{"formula": "Hf₃Ti₂In₄", "sg": "C2/m, no. 12", "xc": "DFT-r2SCAN", "bare plasma frequency ωpl [eV]": 1.85, "root-mean-square Fermi velocity [×10⁵ m/s]": 2.34, "interconnect figure of merit ρλ [×10⁻¹⁶ Ω m²]": 36.8, "minimum unscreened plasma frequency [eV]": 1.68, "plasma frequency along the direction where it is highest [eV]": 2.07, "product of resistivity and electron mean free path along the most favourable axis [×10⁻¹⁶ Ω m²]": 31.3}
{"formula": "LaMgIr₄", "sg": "F4̄3m, no. 216", "xc": "DFT-r2SCAN", "bare plasma frequency ωpl [eV]": 3.17, "root-mean-square Fermi velocity [×10⁵ m/s]": 2.50, "interconnect figure of merit ρλ [×10⁻¹⁶ Ω m²]": 13.3}